orthorhombic Ag1 O5 Se2 (#60) / HSE06 / theoretical least direct gap: 1.62 eV
orthorhombic Ag4 Ba4 Si2 Te9 (#55) / HSE06 / theoretical least direct gap: 1.39 eV / theoretical band gap with spin-orbit coupling: 0.95 eV / theoretical least direct gap with spin-orbit coupling: 1.29 eV
monoclinic Ag1 F2 O1 (#5) / HSE06 / theoretical least direct gap: 2.51 eV
orthorhombic Bi2 In1 K2 Na1 (#72) / r²SCAN+rVV10 / theoretical least direct gap: 0.53 eV / theoretical band gap with spin-orbit coupling: 0.06 eV
Ba2CoF6 (P-1) / HSE06 / theoretical least direct gap: 5.06 eV
C4H5N3O2 (P21/c) / r²SCAN+rVV10 / theoretical least direct gap: 4.23 eV
rhombohedral Li1 Mg2 Np1 O6 (#146) / r2SCAN / theoretical least direct gap: 1.32 eV / theoretical band gap with spin-orbit coupling: 1.05 eV
triclinic C$_9$H$_6$N$_2$S (#2) / HSE06 / theoretical least direct gap: 2.62 eV / theoretical band gap with spin-orbit coupling: 2.60 eV
Tl3Ge2Br7 (I4/mmm) / HSE06 / theoretical least direct gap: 1.30 eV / theoretical band gap with spin-orbit coupling: 1.21 eV / theoretical least direct gap with spin-orbit coupling: 1.21 eV
RuO2F (Pnna) / HSE06 / theoretical least direct gap: 2.48 eV
tetragonal Cr2 Cu1 O8 Pa1 (#119) / HSE06 / theoretical least direct gap: 1.63 eV / theoretical band gap with spin-orbit coupling: 1.59 eV
α-eucryptite (LiAlSiO$_4$) (#146) / HSE06 / theoretical least direct gap: 7.14 eV / theoretical band gap with spin-orbit coupling: 7.03 eV
rhombohedral Ag2 Ca1 Cl6 Mg1 (#146) / HSE06 / theoretical least direct gap: 4.44 eV / theoretical band gap with spin-orbit coupling: 4.37 eV
SrRuF6 (C2) / HSE06 / theoretical least direct gap: 2.62 eV
Ru-1212 (Sr$_2$GdCu$_2$RuO$_8$) (#123) / HSE06 / theoretical least direct gap: 1.60 eV
hexagonal Ag1 As2 Rb5 (#194) / r²SCAN+rVV10 / theoretical least direct gap: 0.60 eV
trigonal Br6 Hg1 Na1 Sc1 (#163) / r²SCAN+rVV10 / theoretical least direct gap: 2.61 eV / theoretical band gap with spin-orbit coupling: 2.53 eV
K2CoV2O7 (P-421m) / HSE06 / theoretical least direct gap: 3.66 eV
orthorhombic Ca2 Mn1 O3 (#71) / HSE06 / theoretical least direct gap: 4.31 eV
FrCu2BrCl2 (P21/m) / HSE06 / theoretical least direct gap: 3.27 eV / theoretical band gap with spin-orbit coupling: 3.25 eV / theoretical least direct gap with spin-orbit coupling: 3.25 eV
triclinic Cl6 H1 Rb1 Ru1 (#2) / HSE06 / theoretical least direct gap: 1.71 eV
tetragonal F1 K3 O4 Se1 (#140) / r2SCAN / theoretical least direct gap: 5.06 eV
tetragonal Ga2 S3 (#109) / HSE06 / theoretical least direct gap: 3.75 eV / theoretical band gap with spin-orbit coupling: 3.73 eV; vs experimental value: Ga2 S3 (Cc): band gap 3.2 eV; Ga2 S3 (α): band gap 3.42 eV (77 K, transmission and reflectivity)
K6PuBr8 (R-3) / HSE06 / theoretical least direct gap: 1.51 eV
monoclinic As2 Cs3 O8 Sr1 (#12) / HSE06 / theoretical least direct gap: 2.20 eV
monoclinic As4 Ca1 Ce2 Sr1 (#10) / HSE06 / theoretical least direct gap: 1.08 eV / theoretical band gap with spin-orbit coupling: 0.99 eV
orthorhombic Be1 Cs1 Mn1 S3 (#63) / HSE06 / theoretical least direct gap: 1.19 eV
monoclinic Mn3 O6 Rb1 (#12) / HSE06 / theoretical least direct gap: 2.70 eV
monoclinic Ba1 Li3 Sb2 (#12) / HSE06 / theoretical least direct gap: 0.93 eV / theoretical band gap with spin-orbit coupling: 0.39 eV / theoretical least direct gap with spin-orbit coupling: 0.87 eV
monoclinic Ga2 S1 Se1 Te1 (#9) / r²SCAN+rVV10 / theoretical least direct gap: 1.89 eV / theoretical band gap with spin-orbit coupling: 1.74 eV
orthorhombic Cl2 O1 U1 (#55) / HSE06 / theoretical least direct gap: 2.74 eV
triclinic K$_2$Mn(SO$_4$)$_2$·2H$_2$O (#2) / HSE06 / theoretical least direct gap: 6.08 eV